Compound  Space group  Case  Theory  Result  measured
CoCrGaMnN4  P3m1  -  DFT-r2SCAN  average volume per atom 9.8 Å³/atom  -
GeTa2O7  P21/c  -  r2SCAN+rVV10  enthalpy of formation -2.67 eV atom⁻¹  -
Bi2CoTe5  P-3  -  r2SCAN+rVV10  enthalpy of formation -0.19 eV atom⁻¹  -
AlMoNbO7  P21212  -  r2SCAN+rVV10  computed smallest valence-to-conduction band separation at the same k-point 2.43 eV  -
MnTe3Y  C2/m  -  r2SCAN+rVV10  calculated density 6.19 g/cm³; E_hull (compound itself excluded from the hull) 38 meV atom⁻¹; cohesive energy per atom 4.10 eV atom⁻¹; N(E_F) 0.26 per eV per atom  -
pyrochlore La2Mo2O7  -  -  DFT-r2SCAN  shear elastic modulus 79 GPa; Young's modulus E 208 GPa  -
AlDy2FrO5  P21/c  -  DFT-r2SCAN  average volume per atom 17.5 Å³/atom  -
Ba2MgS2Te  Pnma  (001) face  DFT-r2SCAN  surface energy 0.43 J/m²  -
barium oxide (BaO)  P6222  -  DFT-r2SCAN  calculated density 5.61 g/cm³; E_hull (compound itself excluded from the hull) 106 meV atom⁻¹; cohesive energy per atom 5.09 eV atom⁻¹  BaO (Fm-3m): density 5.992 g/cm³, cohesive energy 5.0837 eV per atom (0 K)
Au2CuSe4Ti  P21/m  -  r2SCAN+rVV10  enthalpy of formation -0.37 eV atom⁻¹  -
BSi2Ta3Zr3  P-62m  (21-30) face  DFT-r2SCAN  surface energy 2.51 J/m²  -
In2O4Sn  I4/mmm  -  r2SCAN+rVV10  net spin moment 0.00 μB/atom  -
AlNiZn2  P2/m  -  DFT-r2SCAN  enthalpy of formation -0.30 eV atom⁻¹  -
MgOSn  P4/mmm  spin-paired calculation  r2SCAN+rVV10  enthalpy of formation -1.95 eV atom⁻¹  -
HfO4W  P-1  -  DFT-r2SCAN  net spin moment 0.00 μB/atom  -
KV3Si6O17  C2/m  -  r2SCAN+U+rVV10  calculated density 3.21 g/cm³; E_hull (compound itself excluded from the hull) 30 meV atom⁻¹  -
BaIn2Te4  Cccm  -  r2SCAN+rVV10  net spin moment 0.00 μB/atom  -
BaSe2Te  P-421m  -  r2SCAN+rVV10  B_0 36 GPa  -
RuOs2O6  Pbcn  (001) surface  DFT-r2SCAN  surface energy 1.62 J/m²  -
B6F40Mg3Si4  P-3  -  G₀W₀@r2SCAN, before the exciton  computed G₀W₀ quasiparticle gap (excitonic effects neglected) 14.02 eV  -
Cu2Ti2O5  C2  -  DFT-r2SCAN  net spin moment 0.00 μB/atom  -
Li2Mn4O27Ru3Sr12  P3  -  r2SCAN+U  calculated density 5.25 g/cm³; E_hull (compound itself excluded from the hull) 21 meV atom⁻¹  -
Lu2NiO4  Pnma  -  r2SCAN+U  average volume per atom 11.6 Å³/atom  -
Al3C2Zr5  Pmmn  -  DFT-r2SCAN  average volume per atom 17.3 Å³/atom  -
Mn3P3Sc  P21/m  -  r2SCAN+rVV10  calculated density 4.49 g/cm³; E_hull (compound itself excluded from the hull) 111 meV atom⁻¹; cohesive energy per atom 4.40 eV atom⁻¹; N(E_F) 0.18 per eV per atom  -
dolerophanite (copper oxysulfate)  -  -  r2SCAN+U  calculated density 4.16 g/cm³; E_hull (compound itself excluded from the hull) 10 meV atom⁻¹  density 4.171 g/cm³ (dolerophanite, 298 K, X-ray diffraction)
Cr2PoTe2  C2/c  -  DFT-r2SCAN  enthalpy of formation -0.37 eV atom⁻¹  -
CrTiO4  I41md  -  r2SCAN+U  calculated density 4.55 g/cm³; E_hull (compound itself excluded from the hull) 52 meV atom⁻¹; N(E_F) 0.04 per eV per atom  -
CrHfTe4  P2/m  -  r2SCAN+rVV10  average volume per atom 28.5 Å³/atom  -
W4Si3  I-43d  (310) surface  DFT-r2SCAN  surface energy 2.06 J/m²  -
La4NiSb5  P4mm  -  r2SCAN+rVV10  calculated density 6.70 g/cm³; E_hull (compound itself excluded from the hull) 96 meV atom⁻¹; cohesive energy per atom 4.75 eV atom⁻¹; N(E_F) 0.55 per eV per atom  -
CCr2Zn  P63/mmc  -  DFT-r2SCAN  B_0 150 GPa  -